Compound & Symmetry & Theory & Remark & ΔE_mix vs. P63/mmc Hf and P63/mmc Ti [meV/atom] \\
\hline
HfTi & C2/m & PBE & doubtful: it includes the strain energy of another functional's geometry & 37.66 \\